{"compound": "Fr2NiH4", "space_group": "#139", "system": "external pressure of 3 GPa", "method": "HSE06", "computed band gap [eV]": 2.58}
{"compound": "Ta5Ru", "space_group": "#12", "method": "BEEF-vdW", "computed band gap [eV]": 0.00}
{"compound": "Ni6CoSi7", "space_group": "#123", "method": "vdW-DF2", "computed band gap [eV]": 0.00}
{"compound": "Hg4P6N12S", "space_group": "#217", "method": "evGW0@r²SCAN", "computed band gap [eV]": 3.47}
{"compound": "Lu2O2Se", "space_group": "P-3m1", "method": "EV93", "computed band gap [eV]": 2.74}
{"compound": "Zr6GaN", "space_group": "R-3", "method": "SCAN+rVV10", "computed band gap [eV]": 0.00}
{"compound": "Co2Ag2Rh3", "space_group": "Cm", "method": "HSE06", "remark": "doubtful: the cell isn't fully relaxed", "computed band gap [eV]": 0.00}
{"compound": "Ti2MnIr2NiAl2", "space_group": "#115", "method": "HSE06", "computed band gap [eV]": 0.00}
{"compound": "Ga2AlPSe3", "space_group": "Cm", "method": "HSE06", "computed band gap [eV]": 1.52}
{"compound": "Magnéli phase Ti9O17", "system": "biaxial ε∥ = +1%, (010) plane", "method": "BEEF-vdW", "computed band gap [eV]": 0.00}
{"compound": "Ag4Ni4Bi", "space_group": "#139", "method": "HSE06", "computed band gap [eV]": 0.00}
{"compound": "CuAu-ordered GaP0.5As0.5", "system": "biaxial ε∥ = -2%, (001) plane", "method": "WC", "computed band gap [eV]": 0.99, "experiment": "unstrained GaP0.5As0.5 (alloy, F-43m): band gap = 2.05 eV"}
{"compound": "Bi3S3O2", "space_group": "#139", "system": "external pressure of 2 GPa", "method": "r²SCAN+D3(BJ)", "computed band gap [eV]": 0.41}
{"compound": "Np3Te4", "space_group": "#220", "method": "HISS", "computed band gap [eV]": 0.00}
{"compound": "ordered Ba0.5Sr0.5HfO3", "space_group": "#123", "method": "r2SCAN", "computed band gap [eV]": 4.25}
{"compound": "Ga3Al3Sb2PAs3", "space_group": "#8", "system": "uniaxial [100] strain of -3%", "method": "evGW0@PBEsol", "computed band gap [eV]": 1.03}